Calculated properties

Q: What does DFT (PBEsol) give for Co6In2CN in Fm-3m?
A: The bulk elastic modulus is 229 GPa.

Task: estimate the PET-OMAD-S (machine-learned potential) result for trigonal WPtCaO6 in P312.
Answer: bulk elastic modulus 102 GPa

Q: What does DFT (PBEsol) give for orthorhombic NiPtGeSi in Pmn21?
A: The bulk elastic modulus is 170 GPa.

Q: What does PET-OMAD-S (machine-learned potential) give for tetragonal ordered W0.5Mo0.5Pt in I4/mmm?
A: The bulk elastic modulus is 294 GPa.

Q: What does DFT (PBEsol) give for tetragonal NiRh2MgC in P4/mmm?
A: The bulk elastic modulus is 215 GPa.

Q: What does SevenNet-0 (machine-learned potential) give for cubic ScBa2AsO6 in Fm-3m?
A: The bulk elastic modulus is 142 GPa.

Q: What does EAM (force field) give for tetragonal Ag2Ni in I4/mmm?
A: The bulk elastic modulus is 114 GPa.

Q: What does HSE06 hybrid DFT give for SrCa2SnO in P4/mmm?
A: The bulk elastic modulus is 54 GPa.

Task: estimate the DFT (PBEsol) result for cubic GaLu3N in Pm-3m.
Answer: bulk elastic modulus 108 GPa

Q: What does vdW-DF2 give for tetragonal Au2BaSi2 in I4/mmm?
A: The bulk elastic modulus is 58 GPa.

Q: What does MACE-MPA-0 (machine-learned potential) give for monoclinic Ba2N2Te in C2/m?
A: The bulk elastic modulus is 30 GPa.

Q: What does HSE06 hybrid DFT give for orthorhombic VNbTa in Imma?
A: The bulk elastic modulus is 207 GPa.

Q: What does MACE-MPA-0 (machine-learned potential) give for tetragonal CoMo4Si in I422?
A: The bulk elastic modulus is 275 GPa.

Q: What does PET-OMat-S (machine-learned potential) give for NbRu4Mo in P-6m2?
A: The bulk elastic modulus is 261 GPa.

Q: What does DFT (PBEsol) give for cubic RuHfK2O6 in Fm-3m (remark: doubtful)?
A: The bulk elastic modulus is 175 GPa.

Task: estimate the DFT (PBEsol) result for tetragonal PdRuZr4 in P4/mmm.
Answer: bulk elastic modulus 142 GPa

Task: estimate the PET-OMAD-S (machine-learned potential) result for SrMgRh2N2 in P4/mmm.
Answer: bulk elastic modulus 112 GPa

Q: What does DFT (PBEsol) give for monoclinic VWNbC3 in Cm?
A: The bulk elastic modulus is 317 GPa.

Q: What does PET-OMat-S (machine-learned potential) give for La2ZnO4 in I4/mmm?
A: The bulk elastic modulus is 122 GPa.

Q: What does PET-OMAD-S (machine-learned potential) give for rhombohedral Zr2N in R-3m?
A: The bulk elastic modulus is 140 GPa.

Task: estimate the PET-OMat-S (machine-learned potential) result for trigonal W2TiCN2 in P3m1.
Answer: bulk elastic modulus 315 GPa

Task: estimate the DFT (PBEsol) result for hexagonal Ga2SrP2 in P63/mmc.
Answer: bulk elastic modulus 66 GPa

Q: What does SevenNet-l3i5 (machine-learned potential) give for triclinic Zn2Cd2Mg2SeS5 in P1?
A: The bulk elastic modulus is 56 GPa.

Q: What does r2SCAN meta-GGA give for Ag2Cu5 in I4/mmm?
A: The bulk elastic modulus is 137 GPa.